{"formula": "WMoTe4", "sg": "P-6m2", "xc": "rev-vdW-DF2", "enthalpy of formation [eV per atom]": -0.15}